Simulation summary

[DD-PBE0 on HSE06 geometries] beta-silicon nitride (P63/m), Pd at the Si position (Pd_Si), charge 0, spin 1, about C1 symmetry, nucleus: N with 2 Si at 1.72 to 1.73 Å and 1 Pd at 1.98 Å, 1.98 Å from the atom with the most spin (remark: the ground state is unsure; the sign means little, as η is near 1): quadrupole coupling eQVzz/h of ¹⁴N = 3.36 MHz
[HSE] α-aluminum oxide (R-3c), Rh at the Al position (Rh_Al), charge -1, spin 1/2, about C1 symmetry, nucleus: Rh with 6 O at 2.03 to 2.21 Å, part of the defect and with the most spin (remark: transition-metal guests' couplings missed their lab check; the orbital term is left out, and may be large): principal ¹⁰³Rh hyperfine value (smallest in size) = -3.45 MHz, principal ¹⁰³Rh hyperfine value (middle in size) = 76.6 MHz, principal ¹⁰³Rh hyperfine value (largest in size) = 79.5 MHz, core-polarization part of the isotropic ¹⁰³Rh hyperfine coupling = 16.1 MHz
[r²SCAN] amorphous In-Zn mixed oxide with a molar In-to-Zn ratio of 1:2, O atom (bonded to 1 In and 3 Zn; 3.09 Å from the defect) at an O vacancy (charge 0; the missing O was bonded to 2 In and 1 Zn; nearest metals Zn at 1.6 Å, In at 1.7 Å, In at 1.8 Å, In at 3.3 Å and Zn at 3.6 Å) (remark: such values missed their lab check; a learned potential made the glass): quadrupole coupling C_Q of ¹⁷O = -2.44 MHz, field-gradient asymmetry η = 0.82
[r2SCAN+rVV10] amorphous Ta2O5 with a surface OH density of 4.7 nm⁻², surface O atom (bonded to 2 Ta, and to Hf of the adsorbate; 1.7 Å below the adsorbate-free surface's top heavy atom) beside the adsorbed product of the step O-Hf(NEtMe)3* + H2O → O-Hf(NEtMe)2(OH)* + HNEtMe (earlier: Hf(NEtMe)4 binds at O-H and loses NEtMe as HNEtMe), surface concentration Γ = 0.79 nm⁻² (remark: one small patch, and a learned potential made the glass; the surface is metastable, as it has a lower form; the product may have lower forms): shortest bond length O-Ta = 2.00 Å, longest bond length O-Ta = 2.07 Å, bond length O-Hf (to the adsorbate) = 2.16 Å